Computed values

DFT-r2SCAN predicts that AgCu2PSe4 (space group I-42m) has a formation energy per atom of -0.19 eV per atom.
DFT-r2SCAN gives Fe7Mn (space group Fm-3m) a formation energy per atom of 0.12 eV per atom.
DFT-r2SCAN predicts that KAl3Si3O10(OH)2 (space group Cc) has a formation energy per atom of -2.83 eV per atom. Experimentally, KAl3Si3O10(OH)2 (muscovite, C2/c) has a formation enthalpy of -5972 kJ/mol, or -2.9475 eV/atom (298 K, phase equilibria).
r2SCAN+rVV10 predicts that germanium(IV) sulfide-II has a formation energy per atom of -0.40 eV per atom. Experimentally, GeS2 (phase not stated) has a formation enthalpy of -125.4 kJ/mol (298 K).
DFT-r2SCAN predicts that B2LaPt8Sr (space group P6/mmm) has a formation energy per atom of -0.83 eV per atom.
DFT-r2SCAN predicts that dehydrated hemimorphite (H2O9Si2Zn4) has a formation energy per atom of -2.02 eV per atom.
r2SCAN+U gives F6Mn2Sr (space group P-31m) a formation energy per atom of -3.35 eV per atom.
DFT-r2SCAN predicts that Mg6Ni (space group P-1) has a formation energy per atom of -0.02 eV per atom.